First-principles data

We ran PBE0-D4//rev-vdW-DF2 on solid Ga2(mmp)2(Me)4 (molecular solid, space group: P21/c, formula units per primitive cell: 2, packing: hypothetical, from the In analog) (remark: the same calculation in rev-vdW-DF2 missed its lab check on differences between like compounds; melting and decomposition are ignored; this method overstates metal-organics' vapor pressures, on average over tenfold) and found that its log10 of the 25 °C saturation vapor pressure in Pa is 0.1, its log10 of the 50 °C saturation vapor pressure in Pa is 1.5, its log10 of the 100 °C saturation vapor pressure in Pa is 3.6, its log10 of the 150 °C saturation vapor pressure in Pa is 5.3 and its sublimation temperature T_sub at a vapour pressure of 1 mmHg is 336 K. We ran r²SCAN+rVV10//rev-vdW-DF2 on solid Al(C7H13N2)(Me)2 (C7H13N2 has SMILES CN=C(C)C=C(C)[N-]C) (molecular crystal, space group Pmmn, 2 formula units per primitive cell) (remark: the same calculation in rev-vdW-DF2 missed its lab check on differences between like compounds; melting and decomposition are ignored) and found that its log10 of the 25 °C saturation vapor pressure in Pa is -1.9, its log10 of the 50 °C saturation vapor pressure in Pa is -0.5, its log10 of the 100 °C saturation vapor pressure in Pa is 1.7, its log10 of the 150 °C saturation vapor pressure in Pa is 3.3 and its sublimation temperature T_sub at a vapour pressure of 1 mmHg is 386 K. We ran rev-vdW-DF2 on solid Cu(C11H19O2)(C8H18Si2) (C11H19O2 has SMILES CC(C)CC(=O)C=C([O-])C(C)(C)C, C8H18Si2 has SMILES C[Si](C)(C)C#C[Si](C)(C)C) (molecular crystal, space group P21/c, 4 formula units per primitive cell) (remark: this method missed its lab check on differences between like compounds; melting and decomposition are ignored; this method overstates metal-organics' vapor pressures, on average over tenfold; a very soft mode may overstate the entropy and pressure; this functional's sublimation energies depend on the pseudopotentials) and found that its log10 of the 25 °C saturation vapor pressure in Pa is -3.8, its log10 of the 75 °C saturation vapor pressure in Pa is -0.3, its log10 of the 125 °C saturation vapor pressure in Pa is 2.3, its log10 of the 175 °C saturation vapor pressure in Pa is 4.4 and its sublimation temperature T_sub at a vapour pressure of 1 mmHg is 394 K. We ran rev-vdW-DF2 on Rh4F20(s) (molecular crystal, sp. gr. P21/c, Z(primitive) = 2) (remark: this method missed its lab check on differences between like compounds; melting and decomposition are ignored; the crystal's vibrations may need more k-points; a free molecule has an imaginary mode; a free molecule's electronic state is unsure; this functional's sublimation energies depend on the pseudopotentials) and found that its log10 of the 25 °C saturation vapor pressure in Pa is -1.2, its log10 of the 50 °C saturation vapor pressure in Pa is 0.3, its log10 of the 100 °C saturation vapor pressure in Pa is 2.7, its log10 of the 150 °C saturation vapor pressure in Pa is 4.4 and its sublimation temperature T_sub at a vapour pressure of 1 mmHg is 361 K.